DFT-r2SCAN gives the (20-1) surface of K2WO4 (C2/m) an ionization energy of 5.13 eV. HSE06 (on a learned potential's structures, which DFT didn't relax again where its forces were small, with any size correction from that potential's own relaxations, and in HSE06's lattice) predicts that Ti₂VO₆ (P4₂/mnm) (remark: here with no correction for the supercell's size) has a V_O diffusion barrier E_mig for transport in all three directions at the HSE06 level of 1.63 eV. DFT-r2SCAN gives a (112)-oriented Ca₅Ni₂Sb surface (I4/mcm) (spin-paired calculation) a surface energy σ of 0.66 J/m². DFT-r2SCAN predicts that interstitial nitrogen in FeGa (R3̄m) has a binding energy of a single interstitial N atom of -1.18 eV, a ΔV on adding one N atom of 7.7 Å³ and a change in total cell magnetisation on addition of one nitrogen atom of 0.27 Bohr magnetons.